Calculated properties

a-InGaZnO4 (cooling rate 270 K/ps), O atom (bonded to 4 Zn at 1.95 to 2.02 Å), no defects, quench #3 | r2SCAN meta-GGA (remark: such values missed their lab check; a learned potential made the glass) | C_Q(¹⁷O): 2.21 MHz | ηQ: 0.52
amorphous In-Ga-Zn-O (In:Ga:Zn = 2:1:2), O atom (bonded to 2 Ga and 2 Zn; 2.77 Å from the defect) at an O vacancy (charge 0; the missing O was bonded to 1 In and 2 Ga; nearest metals Ga at 1.6 Å, Ga at 1.6 Å, In at 2.7 Å, Ga at 3.2 Å and Zn at 3.3 Å) | HSE06 on r²SCAN geometries (remark: such values missed their lab check; a learned potential made the glass) | C_Q(¹⁷O): -3.29 MHz
amorphous In-Ga-Zn-O (In:Ga:Zn = 1:1:2), O atom (bonded to 2 In and 1 Ga; 3.39 Å from the defect) at an O vacancy (charge +2; the missing O was bonded to 2 Ga and 1 Zn; nearest metals Ga at 2.1 Å, Zn at 2.4 Å, Zn at 3.1 Å, Ga at 3.2 Å and Zn at 3.5 Å) | r2SCAN meta-GGA (remark: such values missed their lab check; a learned potential made the glass) | C_Q(¹⁷O): 5.28 MHz | ηQ: 0.26
non-crystalline In-Zn oxide of metal composition In:Zn = 1:5, O atom (bonded to 1 In and 3 Zn; 2.73 Å from the defect) at an O vacancy holding two H (charge 0; as two H on metals; the missing O was bonded to 1 In and 3 Zn; nearest metals Zn at 2.0 Å, Zn at 2.1 Å, In at 2.4 Å, Zn at 2.6 Å and Zn at 2.6 Å) | HSE06 on r²SCAN geometries (remark: such values missed their lab check; a learned potential made the glass) | C_Q(¹⁷O): 2.35 MHz
amorphous In-Ga-Zn-O (In:Ga:Zn = 1:3:2), O atom (bonded to 1 Ga and 2 Zn; 2.00 Å from the defect) at interstitial H (charge +1; as a hydroxyl; nearest metals Ga at 2.5 Å, In at 2.6 Å, Zn at 2.7 Å, Ga at 2.9 Å and Ga at 3.3 Å) | r2SCAN meta-GGA (remark: such values missed their lab check; a learned potential made the glass) | C_Q(¹⁷O): 3.27 MHz | ηQ: 0.69
non-crystalline In-Ga oxide of metal composition In:Ga = 3:1, O atom (bonded to 4 In; 3.00 Å from the defect) at interstitial H (charge +1; as a hydroxyl; nearest metals In at 2.5 Å, In at 2.7 Å, In at 2.7 Å, Ga at 2.8 Å and Ga at 2.9 Å) | HSE06 on r²SCAN geometries (remark: such values missed their lab check; a learned potential made the glass; includes a lasting rearrangement of the glass; the sign means little, as η is near 1) | C_Q(¹⁷O): 3.42 MHz
In2O3 in the amorphous phase, O atom (bonded to 4 In at 2.12 to 2.34 Å), no defects, quench #3 | HSE06 on r²SCAN geometries (remark: such values missed their lab check; a learned potential made the glass) | C_Q(¹⁷O): 2.38 MHz
amorphous In-Ga-Zn-O (In:Ga:Zn = 4:2:3), O atom (bonded to 2 In and 2 Zn at 1.92 to 2.20 Å), no defects, quench #1 | LAK on r²SCAN geometries (remark: such values missed their lab check; a learned potential made the glass) | C_Q(¹⁷O): 2.81 MHz
amorphous In-Ga-Zn-O (In:Ga:Zn = 10:1:1), O atom (bonded to 2 In and 1 Ga; 2.34 Å from the defect) at an O vacancy holding two H (charge +2; as one H on metal and a hydroxyl; the missing O was bonded to 2 In, 1 Ga and 1 Zn; nearest metals In at 2.1 Å, Zn at 2.2 Å, In at 2.2 Å, Ga at 2.4 Å and Ga at 3.7 Å) | r2SCAN meta-GGA (remark: such values missed their lab check; a learned potential made the glass) | C_Q(¹⁷O): 4.37 MHz | ηQ: 0.67
amorphous In-Ga-Zn oxide (In:Ga:Zn = 2:2:1), O atom (bonded to 2 In and 1 Ga at 1.81 to 2.21 Å), defect-free, quenched sample 6 | r2SCAN meta-GGA (remark: such values missed their lab check; a learned potential made the glass) | C_Q(¹⁷O): 5.00 MHz | ηQ: 0.66
amorphous In-Ga-Zn oxide (In:Ga:Zn = 2:1:1), O atom (bonded to 3 In and 1 Zn; to 3 In without the defect; 3.72 Å from the defect) at an O vacancy holding one H (charge +1; as H on metal; the missing O was bonded to 1 In, 1 Ga and 2 Zn; nearest metals In at 1.9 Å, Zn at 2.0 Å, Zn at 2.1 Å, Ga at 2.2 Å and Ga at 3.6 Å) | r2SCAN meta-GGA (remark: such values missed their lab check; a learned potential made the glass) | C_Q(¹⁷O): 4.07 MHz | ηQ: 0.47
amorphous In-Zn oxide (In:Zn = 2:1), O atom (bonded to 3 In and 1 Zn; 3.75 Å from the defect) at interstitial H (charge -1; as H on metal; nearest metals In at 1.8 Å, In at 1.9 Å, Zn at 2.9 Å, In at 3.0 Å and Zn at 3.4 Å) | LAK on r²SCAN geometries (remark: such values missed their lab check; a learned potential made the glass; usually not the lowest form at this charge) | C_Q(¹⁷O): 3.06 MHz
non-crystalline In-Ga oxide of metal composition In:Ga = 1:1, O atom (bonded to 1 In and 2 Ga at 1.82 to 2.11 Å), no defects, quench #1 | LAK on r²SCAN geometries (remark: such values missed their lab check; a learned potential made the glass) | C_Q(¹⁷O): 5.92 MHz
Ga2O3 in the amorphous phase, O atom (bonded to 3 Ga; 3.85 Å from the defect) at an O vacancy (charge 0; the missing O was bonded to 4 Ga; nearest metals Ga at 1.4 Å, Ga at 2.0 Å, Ga at 2.1 Å, Ga at 2.2 Å and Ga at 3.4 Å) | LAK on r²SCAN geometries (remark: such values missed their lab check; a learned potential made the glass) | C_Q(¹⁷O): 5.41 MHz
amorphous In-Ga-Zn oxide (In:Ga:Zn = 1:1:4), O atom (bonded to 1 In, 1 Ga and 2 Zn; 3.00 Å from the defect) at an O vacancy (charge +2; the missing O was bonded to 1 In and 3 Zn; nearest metals In at 1.6 Å, Zn at 2.5 Å, Zn at 2.5 Å, Zn at 2.7 Å and Ga at 3.0 Å) | r2SCAN meta-GGA (remark: such values missed their lab check; a learned potential made the glass) | C_Q(¹⁷O): -2.89 MHz | ηQ: 0.27
amorphous In-Ga-Zn oxide (In:Ga:Zn = 5:1:6), O atom (bonded to 2 In and 1 Ga at 1.84 to 2.16 Å), defect-free, quenched sample 4 | LAK on r²SCAN geometries (remark: such values missed their lab check; a learned potential made the glass) | C_Q(¹⁷O): 4.68 MHz